Simulation summary

RPBE predicts that substitution of Ti by Si at the coherent interface formed by C54 TiSi2(001) and the O-terminated (0001) surface of α-quartz SiO2 (one antisite atom per 0.59 nm², matched at 1:1 surface cells, rotated by 0.1°, SiO2 strained by -2.9% and -3.4%, with a the shortest axis and c the longest) (remark: not checked against measurements; an idealized interface, with no sites tried inside the SiO2; the antisite atom relaxes over 1 Å off that site) has a segregation energy from a substitutional site in bulk TiSi2 (negative if bound) (most stable site) of -3.21 eV.
r²SCAN gives TiSi2 (Strukturbericht C54), (101) twin boundary, Cl on Ti site (substituting on the most open Ti site, one solute atom per 0.80 nm², with a the shortest axis and c the longest) (remark: not checked against measurements; the solute relaxes over 1 Å off that site) a segregation energy from a substitutional site in bulk TiSi2 (negative if bound) of -0.29 eV.
r²SCAN gives B substituting for Si at the metastable form of the coincidence interface of C54 TiSi2(001) with N-terminated wurtzite AlN(000-1) (substituting for Si 3.7 Å from the interface plane, one solute atom per 0.79 nm², matched at 4:9 surface cells, rotated by 0.1°, AlN strained by 2.5% and 1.9%, with a the shortest axis and c the longest) (remark: not checked against measurements; an idealized interface, with no sites tried inside the AlN; the clean interface may be only metastable; the solute relaxes over 1 Å off that site) a segregation energy from a substitutional site in bulk TiSi2 (negative if bound) of -0.96 eV.
r²SCAN predicts that S substituting for Ti at the metastable form of the coincidence interface of C54 TiSi2(001) with N-terminated TiN(111) (substituting on the most open Ti site, one solute atom per 1.38 nm², matched at 7:19 surface cells, rotated by 4.2°, TiN strained by -3.1% and -3.6%, with a the shortest axis and c the longest) (remark: not checked against measurements; an idealized interface, with no sites tried inside the TiN; the clean interface may be only metastable) has a segregation energy from a substitutional site in bulk TiSi2 (negative if bound) of -1.34 eV.